Computed values

DFT (LDA) run on Sc₂CoSi₂ (C2/m, No. 12), neutral scandium vacancy defect (VSc) (10-fold site), 30-atom simulation cell, with respect to the elemental phases (remark: doubtful: it includes the strain energy of another functional's geometry) finished: formation enthalpy = 4.06 eV